First-principles data

formula; symmetry; case; functional; DOS near EF (about ±0.4 eV) [states/eV per atom]
La-Cu-Ga compound La₂Cu₂Ga; P4/mbm; substitutional Zn on the Ga site, 1 in 6; HSE12; 0.560